## Sb2AsSe2 (C2/m), (20-1) surface
r2SCAN+D4 results
IP: 4.42 eV

## hafnium tungstate (C2/c, No. 15)
r²SCAN results
enthalpy of formation: -2.69 eV atom⁻¹

## Ti<sub>4</sub>ZnO<sub>2</sub> (Cmcm, No. 63)
r²SCAN results
enthalpy of formation: -1.68 eV atom⁻¹

## (11-1)-oriented ordered Sc<sub>0.25</sub>In<sub>0.75</sub>N surface (Cm, No. 8)
r²SCAN results
specific surface energy: 1.48 J/m^2

## Cd<sub>2</sub>SnSiP<sub>4</sub> (I-4, No. 82)
r2SCANh results
net spin moment: 0.00 μ_B/atom

## PuIn<sub>5</sub> (Cmmm, No. 65)
r2SCAN, for the best-conducting or the mean polarisation results
first plasmon energy E<sub>p</sub> (best-conducting or mean polarisation): 11.77 eV

## ScPt<sub>2</sub>Si (Pnma, No. 62)
isotropic Eliashberg theory in r2SCAN results
isotropic Eliashberg T<sub>c</sub> (r2SCAN): 0.0 K

## KNaMnO<sub>2</sub> (Cccm, No. 66)
r2SCAN+U results
phonon mean free path at 50% cumulative lattice thermal conductivity at 300 K (BTE, r2SCAN+U): 4.8 nm
Γ<sub>4ph</sub>/Γ<sub>total</sub> of heat-carrying phonons at 300 K (r2SCAN+U, BTE): 21.6 %

## SrRhBi (Pnma, No. 62)
r²SCAN results
enthalpy of formation: -0.61 eV atom⁻¹

## zinc blende beryllium polonide
perturbation theory (r2SCAN) results
ε<sub>∞</sub> used in AMSET: 8.4

## iron distannide (P6<sub>2</sub>22, No. 180), wavelength: 555, thickness: 200
r2SCAN, for the best-conducting or the mean polarisation results
remark: above a zero of ε1 at 2.32 eV that is too damped to count
first plasmon energy E<sub>p</sub> (best-conducting or mean polarisation): 14.99 eV

## Zr<sub>4</sub>BN<sub>3</sub> (Pm-3m, No. 221)
r2SCAN, from the Fermi surface results
average unscreened plasma frequency: 5.34 eV